- Zr2VSe6 (R-3): rVV10 B_0 38 GPa
- Sn2Si5C (I-4): r2SCAN B_0 95 GPa
- Sr2TiO3F2 (P4/nmm): PBEsol B_0 97 GPa
- Y3CuZnAg (I4/mmm): r2SCAN B_0 70 GPa
- FePt4 (I4/m): MACE-MPA-0 (machine-learned potential) B_0 242 GPa
- Ti5NbRu6 (Immm): PET-MAD-S 1.6 (machine-learned potential) B_0 161 GPa
- Sc2Se2Te (Immm): MACE-MPA-0 (machine-learned potential) B_0 36 GPa
- Hf2AgPdCu2 (I4/mmm): MACE-MPA-0 (machine-learned potential) B_0 134 GPa
- In2Al2PSb2As (Cmm2): MACE-MPA-0 (machine-learned potential) B_0 56 GPa
- CaPb2SnTe4 (P2/m): r2SCAN B_0 42 GPa
- thallium antimony telluride (C2/m): PBEsol (remark: doubtful: it relaxed to a cell whose proportions differ from the given one's by over 8%) B_0 36 GPa
- HfGe (Fm-3m): AM05 B_0 126 GPa
- NaLiMgTe2 (Cm): HSE06 B_0 24 GPa
- Li2TlCl3 (P-4m2): HSE06 B_0 24 GPa
- Rb3TaS2Se2 (Fmm2): MACE-MPA-0 (machine-learned potential) B_0 15 GPa
- Zr4PtCu (I422): PET-MAD-S 1.6 (machine-learned potential) B_0 107 GPa
- Y2NiZn (P4/mmm): SevenNet-0 (machine-learned potential) B_0 64 GPa
- HfCrFeAl (F-43m): r2SCAN B_0 134 GPa
- In3La2YGa3 (Amm2): PET-OMAD-S (machine-learned potential) B_0 61 GPa
- InGa2P2As (Imm2): PET-OMAD-S (machine-learned potential) B_0 69 GPa
- PdAu5Cu4 (Cmmm): EAM (force field) B_0 141 GPa
- K2Mg2AsBi (P4mm): HSE06 B_0 25 GPa
- Co3CuNi (Cm): PET-OMat-S (machine-learned potential) B_0 181 GPa
- Pd5PtCu4 (P2/m): EAM (force field) B_0 170 GPa